First-principles data

At the PET-OMat-S (machine-learned potential) level, CoU2S5 (space group #15) shows a cell volume per atom of 18.7 Å³/atom.